First-principles data

Compound, Case, Theory, Remark, Change in adsorption energy from the clean surface (positive if weaker) [eV]
Al(CH3)2Cl adsorbed on Al-terminated γ-TiAl(110) precovered with 3.7 CH3CH(CH3)O per nm², 1.37 nm² cell, r²SCAN+rVV10//rev-vdW-DF2, the same calculation in rev-vdW-DF2 missed its lab check on clean surfaces; an adsorbed state may be short-lived; the search may have missed a lower arrangement of the layer; the slab's lower magnetic state isn't used; it binds differently on the clean surface, 0.98
Si2H6 on Ru/Si-terminated CsCl-type RuSi(110) precovered with 12.3 F atoms per square nanometre, slab area 0.97 × 10⁻¹⁴ cm² per cell, optB88-vdW//rev-vdW-DF2, the same calculation in rev-vdW-DF2 missed its lab check on clean surfaces; the surface itself rearranges; the layer rearranges into a lower form than its reference; an adsorbed state may be short-lived; it may split as it lands; an adsorbate has partly split; the layer has a lower arrangement that the search missed; may include a further rebuilding of the surface; it binds differently on the clean surface, 1.95